Calculations on RbYPuBr6 (P-31c) with r2SCAN+U yield a net magnetic moment μ of 0.67 μB per atom.
Calculations on Zr6Co2Al (Immm) with r²SCAN yield a net magnetic moment μ of 0.00 μB per atom.
With r²SCAN, we obtain for Sc6Mn5Al7 (P63/mcm) a net magnetic moment μ of 0.44 μB per atom.
Calculations on Mn2Ti3Sb(PO4)6 (R3) with r2SCAN+U yield a net magnetic moment μ of 0.03 μB per atom.
Calculations on CsIn2PuCl6 (P1) with r2SCAN+rVV10 yield a net magnetic moment μ of 0.50 μB per atom.
Calculations on Cu2NiMn3(PO4)6 (P1) with r2SCAN+U yield a net magnetic moment μ of 0.00 μB per atom.
With r2SCAN+U, we obtain for Cu8Zn7Mo12O48 (P1) a net magnetic moment μ of 0.02 μB per atom.
Calculations on Mn2RuIr (P4/mmm) with r²SCAN yield a net magnetic moment μ of 0.00 μB per atom.
Calculations on Ta4VMo (P4/mmm) with r²SCAN yield a net magnetic moment μ of 0.00 μB per atom.
With r²SCAN, we obtain for Sr3IrO6 (P21/c) a net magnetic moment μ of 0.00 μB per atom.
With r2SCAN+rVV10, we obtain for Tl3Ce2YSe6 (C2/m) a net magnetic moment μ of 0.17 μB per atom.
Calculations on Na2AmF6 (P-1) with r²SCAN yield a net magnetic moment μ of 0.56 μB per atom.
Calculations on Na4U3NpN8 (R-3m) with r²SCAN yield a net magnetic moment μ of 0.31 μB per atom.
With r²SCAN, we obtain for Cs2Eu(CO3)2 (R-3m) a net magnetic moment μ of 0.64 μB per atom.
With r²SCAN, we obtain for CuNi6S8 (R-3) a net magnetic moment μ of 0.16 μB per atom.
With r²SCAN, we obtain for Ce3NpZr2N6 (C2/m) a net magnetic moment μ of 0.00 μB per atom.
Calculations on Ac3Zn2MnO9 (P-3m1) with r2SCAN+U yield a net magnetic moment μ of 0.27 μB per atom.
With r²SCAN, we obtain for Sc2Mn3Ru (C2/m) a net magnetic moment μ of 0.41 μB per atom.
Calculations on La2Co2GeSi (P4mm) with r²SCAN yield a net magnetic moment μ of 0.00 μB per atom.
Calculations on MnCr2Te4 (Fd-3m) with r2SCAN+rVV10 yield a net magnetic moment μ of 1.57 μB per atom.
With r²SCAN, we obtain for Ti3TaMn4 (Pmmm) a net magnetic moment μ of 0.31 μB per atom.
Calculations on KLiNpBr5 (C2/c) with r2SCAN+U yield a net magnetic moment μ of 0.50 μB per atom.
With r²SCAN, we obtain for La2FeCuN (P4/mmm) a net magnetic moment μ of 0.00 μB per atom.
With r2SCAN+U, we obtain for CuTi2O2(PO4)2 (P21/c) a net magnetic moment μ of 0.00 μB per atom.
Calculations on YCo6As4 (P-6m2) with r²SCAN yield a net magnetic moment μ of 0.00 μB per atom.
Calculations on Ca2CuPo4O10Cl2 (P-1) with r2SCAN+U yield a net magnetic moment μ of 0.00 μB per atom.
Calculations on Y10Ge3As3 (P-62m) with r²SCAN yield a net magnetic moment μ of 0.00 μB per atom.
With r²SCAN, we obtain for BaCeMnN4 (P21/m) a net magnetic moment μ of 0.14 μB per atom.
With r2SCAN+rVV10, we obtain for Tl2CrPaSe4 (P2/m) a net magnetic moment μ of 0.62 μB per atom.
Calculations on Sr2CuRhO6 (I4/m) with r²SCAN yield a net magnetic moment μ of 0.40 μB per atom.
Calculations on TiFeCo2 (Fm-3m) with r²SCAN yield a net magnetic moment μ of 1.43 μB per atom.
With r²SCAN, we obtain for Ba2GaSn (P21/m) a net magnetic moment μ of 0.00 μB per atom.